amorphous oxide of Ga and Zn in the atomic ratio 1:2, O atom (of a hydroxyl; neighbours Ga at 1.97 Å (which has 4 O), Zn at 1.98 Å (4 O); H at 0.979 Å; 0.98 Å from the defect) at interstitial H (charge +1; as a hydroxyl; nearest metals Zn at 2.3 Å, Ga at 2.4 Å, Ga at 2.8 Å, Zn at 3.0 Å and Zn at 3.1 Å) by r2SCAN with a full core hole (remark: such values missed their lab check; a learned potential made the glass; includes a lasting rearrangement of the glass) → O K-edge absorption onset shift relative to the same atom without the defect 1.95 eV, shift of the intensity-weighted mean energy of the O K-edge absorption vs. the same atom with the defect absent 0.58 eV
reaction Mo((CH3)3CN)2(N(CH3)2)2* → Mo((CH3)3CN)2(CH3NCH2)(N(CH3)2)* + H* on Si-terminated tetragonal MoSi2(112) precovered with 2.4 N(CH3)2 per nm², lateral cell area: 1.65 nm² by RPBE//rev-vdW-DF2 (remark: the reactant is unbound in this method, so this means little) → forward barrier Ea,fwd, referenced to the adsorbed reactant 2.62 eV
Nb in Im-3m, free-standing 0.7 nm thick (110) film, 3 atomic layers, with 6.4 H atoms/nm² adsorbed in an ordered layer on the top face by DFT (r2SCAN) → DOS at EF per conductor atom 1.10 states/(eV atom)
regular Si–O bond in the interfacial region of Si4O5N2 on Si(001), 1.4 Å into the amorphous Si4O5N2 from interface 1, total charge 0, reaction: among the atoms of Si-O + HF, a step that breaks F-H and forms Si-F and O-H by HISS (remark: one path at one site in one model; not checked against measurements) → total-energy change from initial to final state 0.49 eV